Simulation summary

HSE06, as a correction to r2SCAN+rVV10 gives the (10-12) surface of BaCu2GeS4 [P3121] (remark: about 0.3 eV less on a face of like energy) an ionization energy I from DFT-HSE06 of 5.49 eV and a HSE06 electron affinity of the most stable surface of 3.07 eV. HSE06, as a correction to r2SCAN+rVV10 gives the (010) facet of Li2MgSiO4 (lithium magnesium orthosilicate) [Pc] an ionization energy I from DFT-HSE06 of 7.11 eV and a HSE06 electron affinity of 0.15 eV. HSE06, as a correction to r2SCAN+rVV10 gives spinel manganese gallate(100) an ionization energy I from DFT-HSE06 of 5.90 eV and a HSE06 electron affinity of the most stable surface of 2.68 eV. HSE06, as a correction to r2SCAN+rVV10 predicts that the (101) surface of BaSn2Br6 [P21/c] has an ionization energy I from DFT-HSE06 of 6.72 eV and a HSE06 electron affinity of the most stable surface of 2.92 eV. HSE06, as a correction to r2SCAN+rVV10 predicts that KDyO2(10-14) [R-3m] (remark: 4f levels left out) has an ionization energy I from DFT-HSE06 of 5.00 eV and a HSE06 electron affinity of the most stable surface of -0.52 eV. HSE06, as a correction to r2SCAN+rVV10 predicts that the (10-2) surface of Cd2TeI3 [P21/c] (against: TiO2) has an ionization energy I from DFT-HSE06 of 6.93 eV and a HSE06 electron affinity of 4.19 eV. HSE06, as a correction to r2SCAN+rVV10 predicts that ordered MgTe0.75S0.25(010) [Pmm2] (remark: from the mean of two faces 0.5 eV apart) has an ionization energy I from DFT-HSE06 of 6.12 eV and a HSE06 electron affinity of the most stable surface of 3.43 eV. HSE06, as a correction to r2SCAN+rVV10 gives Ba2Bi2O5(100) [P21/c] an ionization energy I from DFT-HSE06 of 5.32 eV and a HSE06 electron affinity of 2.43 eV. HSE06, as a correction to r2SCAN+rVV10 predicts that the (110) surface of BeTe [F-43m] has an ionization energy I from DFT-HSE06 of 5.66 eV and a HSE06 electron affinity of the most stable surface of 2.98 eV. HSE06, as a correction to r2SCAN+rVV10 gives HgC2S2O6F6(0001) [R-3] an ionization energy I from DFT-HSE06 of 8.56 eV and a HSE06 electron affinity of the most stable surface of 3.29 eV. HSE06, as a correction to r2SCAN+rVV10 predicts that Ho4Zr3O12(01-2) [P-1] (remark: 4f levels left out) has an ionization energy I from DFT-HSE06 of 7.43 eV and a HSE06 electron affinity of 1.58 eV. HSE06, as a correction to r2SCAN+rVV10 gives CuMnGaS3(010) [Cm] an ionization energy I from DFT-HSE06 of 5.85 eV and a HSE06 electron affinity of 3.76 eV. HSE06, as a correction to r2SCAN+rVV10 predicts that the (100) facet of GeS2 (germanium disulfide) [P21/c] has an ionization energy I from DFT-HSE06 of 7.06 eV and a HSE06 electron affinity of the most stable surface of 3.69 eV. HSE06, as a correction to r2SCAN predicts that the (11-20) surface of GaAlSb2 [R3m] has an ionization energy I from DFT-HSE06 of 5.01 eV and a HSE06 electron affinity of 4.00 eV. HSE06, as a correction to r2SCAN+rVV10 predicts that ordered In0.125Ga0.875Sb(110) [F-43m] has an ionization energy I from DFT-HSE06 of 4.74 eV and a HSE06 electron affinity of the most stable surface of 3.93 eV. HSE06, as a correction to r2SCAN+rVV10 gives TbIBr2(001) [C2/m] (remark: 4f levels left out) an ionization energy I from DFT-HSE06 of 7.51 eV and a HSE06 electron affinity of 3.41 eV. HSE06, as a correction to r2SCAN+rVV10 predicts that CdAl4Sb4S(11-20) [R3m] has an ionization energy I from DFT-HSE06 of 5.13 eV and a HSE06 electron affinity of the most stable surface of 3.72 eV. HSE06, as a correction to r2SCAN+rVV10 predicts that CaPbAl4O8(100) [Imm2] has an ionization energy I from DFT-HSE06 of 7.62 eV and a HSE06 electron affinity of the most stable surface of 2.31 eV. HSE06, as a correction to r2SCAN+rVV10 gives CoCr2Se4(20-1) [C2/m] an ionization energy I from DFT-HSE06 of 5.63 eV and a HSE06 electron affinity of the most stable surface of 4.37 eV. HSE06, as a correction to r2SCAN+rVV10 predicts that ordered Cd0.5Zn0.5S(100) [P-4m2] has an ionization energy I from DFT-HSE06 of 6.61 eV and a HSE06 electron affinity of 4.02 eV. HSE06, as a correction to r2SCAN+rVV10 predicts that LiHgAsO4(100) [Pnma] (against: GaAs) has an ionization energy I from DFT-HSE06 of 7.37 eV and a HSE06 electron affinity of 4.88 eV. HSE06, as a correction to r2SCAN+rVV10 predicts that the (010) surface of BeAl2SiN4 [Pc] has an ionization energy I from DFT-HSE06 of 6.75 eV and a HSE06 electron affinity of the most stable surface of 0.33 eV. HSE06, as a correction to r2SCAN+rVV10 predicts that the (001) surface of HgAu2SnTe2Se2 [C2] has an ionization energy I from DFT-HSE06 of 5.62 eV and a HSE06 electron affinity of the most stable surface of 4.07 eV. HSE06, as a correction to r2SCAN+rVV10 gives CdGa4Sb4Se(01-120) [R3m] an ionization energy I from DFT-HSE06 of 4.82 eV and a HSE06 electron affinity of the most stable surface of 3.86 eV.